Computed values

Task: estimate the DFT (r2SCAN) result for a missing nitrogen atom with 2 added hydrogen atoms near the interface of Si₃N₄ with the polar faces of GaN (Ga-face (0001) GaN/a-Si₃N₄ interface 1, 1.5 Å into the Si₃N₄) (remark: one site in one model; the defect moves or rebonds away from this site; the passivant doesn't stay bonded at the defect; not checked against measurements).
Answer: binding energy (positive if bound) relative to 2 separate atoms of interstitial H 1.8 Å into the amorphous Si3N4 (Fermi level at the VBM of GaN) -3.46 eV